PBEsol run on Al3GaIn2S2Se4, two-dimensional crystal finished: energy of mixing from InGa2Se2S and InAl2Se2S as such sheets = -3.370 meV/atom